Simulation summary

## monoclinic Hg5KBr11 [C2/m, no. 12]
HSE results
calculated band gap: 3.21 eV

## hexagonal Be3Eu3Si2As [P-6m2, no. 187]
r2SCAN+rVV10 results
formation energy: -0.64 eV/atom

## tetragonal Bi4Pt3La2Ca [I-42d, no. 122]
r²SCAN results
volume: 26.5 Å³/atom

## trigonal AlMn2RbO6 [P-31m, no. 162]
r2SCAN+rVV10 results
bulk modulus: 75 GPa

## hexagonal AuNiO2 [P6_3/mmc, no. 194]
r²SCAN results
density: 10.48 g/cm³
energy above competing phases: -82 meV/atom
cohesive energy: 4.22 eV/atom
states at Fermi level: 0.39 per eV per atom

## trigonal Na3Sb3O8 [P-3, no. 147]
r²SCAN results
density: 4.32 g/cm³
energy above competing phases: 298 meV/atom
cohesive energy: 3.84 eV/atom

## hexagonal rubidium antimonide
HSE results
net magnetic moment: 0.00 μB/atom

## trigonal lithium hexafluorophosphate [P312, no. 149]
HSE results
calculated least direct gap: 10.77 eV